Calculated properties

Within r²SCAN+D3(BJ), a germanium-for-carbon substitution (GeC) in beta-Mn-type Mo₃Al₂C (1 in 4) is found to have a ΔE_sub of 2.1 eV.
A selenium-for-oxygen substitution (SeO) (site 5 of 6) in monoclinic strontium metaniobate (1 in 24) was studied in MACE-MPA-0+D3(BJ) (machine-learned potential), where its ΔE_sub equals 4.7 eV.
A cobalt-for-nickel substitution (CoNi) in Ti₂Ni₂Zn₃ (#166) (1 in 8) was studied in hybrid DFT (HSE06), where its ΔE_sub equals 0.7 eV.
A selenium-for-iodine substitution (SeI) in RbKBrI (#123) (1 in 8) was studied in DFT-PBEsol, where its ΔE_sub equals 2.7 eV.
Within DFT (r2SCAN), a gold-for-nickel substitution (AuNi) (next to 2 Co, 3 Ni and 6 Si) in Co₃Ni₃Si₄ (#25) (1 in 12) is found to have a ΔE_sub of 1.1 eV.
A germanium-for-gallium substitution (GeGa) (site 1 of 3) in Ga₃AlP₂Sb₂ (#160) (1 in 12) was studied in hybrid DFT (HSE06), where its ΔE_sub equals 1.5 eV.
An iodine-for-chlorine substitution (ICl) (next to 1 Mn) in Rb₂MnCl₄ (rubidium tetrachloromanganate(II)) (#139) (1 in 16) was studied in DFT (r2SCAN), where its ΔE_sub equals 1.0 eV.
Within r²SCAN+SOC, a scandium-for-titanium substitution (ScTi) in TiIrSi (#62) (1 in 8) (remark: doubtful: it includes the strain energy of another functional's geometry) is found to have a ΔE_sub of -0.4 eV.
An aluminum-for-tin substitution (AlSn) (site 2 of 3) in Sn₃Ge₄Se₂Te₅ (#8) (1 in 9) was studied in SevenNet-l3i5 (machine-learned potential), where its ΔE_sub equals 0.2 eV.
Within hybrid DFT (HSE06), a calcium-for-yttrium substitution (CaY) (next to 1 Ni and 6 Pt) in Y₃Pt₂Ni (#11) (1 in 12) is found to have a ΔE_sub of 0.9 eV.
Within MACE-MPA-0 (machine-learned potential), a gold-for-palladium substitution (AuPd) (next to 8 Pd and 4 Sn) in Pd₂AgSn (#123) (1 in 16) is found to have a ΔE_sub of 0.6 eV.
A lithium-for-gold substitution (LiAu) in TiRhPtAu (#119) (1 in 8) was studied in rMS-RPBEl (remark: doubtful: it includes the strain energy of another functional's geometry), where its ΔE_sub equals -0.1 eV.
Within PET-OMAD-S (machine-learned potential), a magnesium-for-gallium substitution (MgGa) (site 1 of 4) in ordered GaP₀.₂₅Sb₀.₇₅ (#160) (1 in 16) is found to have a ΔE_sub of 0.5 eV.
An antimony-for-arsenic substitution (SbAs) (site 2 of 2) in Ba₂GeAs₂ (#14) (1 in 16) was studied in r²SCAN+D3(BJ)-ATM (remark: doubtful: it includes the strain energy of another functional's geometry), where its ΔE_sub equals 0.4 eV.
A bismuth-for-tin substitution (BiSn) in BaAuSn (#194) (1 in 8) was studied in r²SCAN+SOC (remark: doubtful: it includes the strain energy of another functional's geometry), where its ΔE_sub equals -0.4 eV.
A lutetium-for-chromium substitution (LuCr) (3-fold site) in Cr₂₃C₆ (#225) (1 in 23) was studied in DFT-PBEsol, where its ΔE_sub equals 2.4 eV.
Within TM, a zinc-for-indium substitution (ZnIn) in InAl₄BAs₆ (#156) (1 in 4) (remark: doubtful: it includes the strain energy of another functional's geometry) is found to have a ΔE_sub of -0.2 eV.
An oxygen-for-nitrogen substitution (ON) (site 1 of 6) in HfZr₄TiN₆ (#156) (1 in 18) was studied in BEEF-vdW (remark: doubtful: it includes the strain energy of another functional's geometry), where its ΔE_sub equals -1.8 eV.
A gold-for-tungsten substitution (AuW) in hexagonal tungsten carbide (#187) (1 in 18) was studied in r²SCAN+D3(BJ)-ATM+SOC (remark: doubtful: it includes the strain energy of another functional's geometry), where its ΔE_sub equals 5.9 eV.
Within rSCAN, aluminum-site bismuth (next to 3 C) in Al6C3N2 (R-3m) (1 in 18) (remark: doubtful: it includes the strain energy of another functional's geometry) is found to have a ΔE_sub of 7.2 eV.
O substituting for N in LaVN2 (P31) (1 in 18) was studied in DFT-PBEsol, where its ΔE_sub equals -2.0 eV.
Within r²SCAN+rVV10, a zirconium-for-lanthanum substitution (ZrLa) in LaCoIn₅ (#123) (1 in 4) is found to have a ΔE_sub of 1.1 eV.
Au substituting for Co in Co2AlSi2 (P-3m1) (1 in 12) was studied in DFT-PBEsol, where its ΔE_sub equals 1.9 eV.
A germanium-for-selenium substitution (GeSe) in skippenite (Bi₂Se₂Te) (1 in 14) was studied in PET-OMAD-S+D3(BJ) (machine-learned potential), where its ΔE_sub equals 1.3 eV.
A silicon-for-aluminum substitution (SiAl) (4-fold site) in RuPtAl₄ (#166) (1 in 16) was studied in hybrid DFT (HSE06) (remark: doubtful: it includes the strain energy of another functional's geometry), where its ΔE_sub equals 0.1 eV.
A zirconium-for-magnesium substitution (ZrMg) (4-fold site) in Mg₂Mo₃O₈ (#186) (1 in 4) was studied in optB88-vdW (remark: doubtful: it includes the strain energy of another functional's geometry), where its ΔE_sub equals -0.2 eV.
Within hybrid DFT (HSE06), Ni substituting for Fe in NbFeB4 (P6/mmm) (1 in 4) (remark: doubtful: it includes the strain energy of another functional's geometry) is found to have a ΔE_sub of -0.8 eV.
A phosphorus-for-sulfur substitution (PS) (next to 4 Zn) in Mg₂Zn₃S₄Se (#119) (1 in 12) was studied in DFT (LDA) (remark: doubtful: it includes the strain energy of another functional's geometry), where its ΔE_sub equals 2.9 eV.
Within SevenNet-0 (machine-learned potential), a tungsten-for-vanadium substitution (W_V) in Ti₃VC₂ (#194) (1 in 8) is found to have a ΔE_sub of -0.5 eV.
Within DFT-PBEsol, a silver-for-nickel substitution (AgNi) (site 1 of 2) in Hf₂TiPd₂Ni₂Sb₄ (#1) (1 in 6) is found to have a ΔE_sub of 1.5 eV.
An arsenic-for-selenium substitution (AsSe) (site 3 of 4) in W₃MoS₂Se₄Te₂ (#156) (1 in 12) was studied in r²SCAN+D3(BJ), where its ΔE_sub equals 1.5 eV.
A tin-for-indium substitution (SnIn) in Pd₈In₂Bi (#65) (1 in 6) was studied in rev-vdW-DF2 (remark: doubtful: it includes the strain energy of another functional's geometry), where its ΔE_sub equals 0.3 eV.